formula & space group & method & bulk modulus [GPa] \\
\hline
CrIr & P4/mmm, no. 123 & DFT-PBEsol & 338 \\